Computed values

Within r²SCAN+rVV10 with HSE06 band edges, the rhombohedral molybdenum disulfide (0001)/hexagonal cadmium sulfide (0001)A heterointerface is found to have a valence band offset of MoS2 with respect to CdS of 0.169 eV and a conduction band offset of MoS2 with respect to CdS of -0.612 eV.
Within r²SCAN+rVV10 with HSE06 band edges, the tetragonal barium trisulfide (100)/hexagonal molybdenum diselenide (0001) heterointerface is found to have a valence band offset of BaS3 with respect to MoSe2 of -0.538 eV and a conduction band offset of BaS3 with respect to MoSe2 of 0.512 eV.
Within r²SCAN+rVV10 with HSE06 band edges, the tetragonal K2MgH4 (001)/cubic rubidium fluoride (100) heterointerface is found to have a valence band offset of K2MgH4 with respect to RbF of 3.65 eV and a conduction band offset of K2MgH4 with respect to RbF of 0.513 eV.
the orthorhombic rhodium(III) sulfide (100)/monoclinic gallium oxide (100) heterointerface was studied in r²SCAN+rVV10 with HSE06 band edges, where its valence band offset of Rh2S3 with respect to Ga2O3 equals 3.01 eV and its conduction band offset of Rh2S3 with respect to Ga2O3 equals -0.0133 eV.
Within r²SCAN+rVV10 with HSE06 band edges, the cubic potassium hexachloropalladate(IV) (111)/hexagonal beryllium oxide (10-10) heterointerface is found to have a valence band offset of K2PdCl6 with respect to BeO of 0.373 eV and a conduction band offset of K2PdCl6 with respect to BeO of -7.08 eV.
Within r²SCAN+rVV10 with HSE06 band edges, the monoclinic Ba2Bi2O5 (100)/hexagonal aluminum nitride (10-10) heterointerface is found to have a valence band offset of Ba2Bi2O5 with respect to AlN of 0.0838 eV and a conduction band offset of Ba2Bi2O5 with respect to AlN of -2.83 eV.
the orthorhombic strontium zirconate (101)/cubic germanium (100) heterointerface, lattice match 3 was studied in r²SCAN+rVV10 with HSE06 band edges, where its valence band offset of SrZrO3 with respect to Ge equals -3.31 eV and its conduction band offset of SrZrO3 with respect to Ge equals 1.32 eV.
the cubic lithium fluoride (100)/cubic lithium hydride (100) heterointerface was studied in r²SCAN+rVV10 with HSE06 band edges, where its valence band offset of LiF with respect to LiH equals -4.89 eV and its conduction band offset of LiF with respect to LiH equals 3.00 eV.